First-principles data

* Cd5S4Se2Zn [P3m1]: HSE06 calculated smallest valence-to-conduction band gap at the same k-point 1.679 eV
* CsFH2Sr [P4/mmm], on the lattice of CsCaH2F: HSE06 calculated smallest valence-to-conduction band gap at the same k-point 3.494 eV
* CdGeS4Tl2 [I-42m]: r2SCAN calculated smallest valence-to-conduction band gap at the same k-point 1.298 eV
* K4SiGeP4 [I222], +2% uniaxial strain along [001]: HSE06 calculated smallest valence-to-conduction band gap at the same k-point 2.275 eV
* MgTiIrAl [F-43m]: TASK calculated smallest valence-to-conduction band gap at the same k-point 1.812 eV
* zinc-blende AlAs [F-43m], +3% uniaxial strain along [110], other dimensions held: LAK calculated smallest valence-to-conduction band gap at the same k-point 2.484 eV [observed: unstrained AlAs (zinc blende, F-43m): smallest direct gap = 3.03 eV (300 K)]
* Bi2O7Sn2 [C2/m], at 12 GPa: GW (G0W0 from r²SCAN) calculated smallest valence-to-conduction band gap at the same k-point 2.793 eV
* Cs2I6LuNa [Fm-3m]: PBEsol+D3 calculated smallest valence-to-conduction band gap at the same k-point 3.388 eV